an O vacancy with added H near the interface of amorphous Al2O3 on β-Ga2O3(-201), 1.1 Å into the β-Ga2O3 from interface 1; HSE06 hybrid DFT (remark: one site in one model; not checked against measurements); binding energy (positive if bound) relative to interstitial H 4.3 Å into the β-Ga2O3 (Fermi level at the CBM of β-Ga2O3): 0.22 eV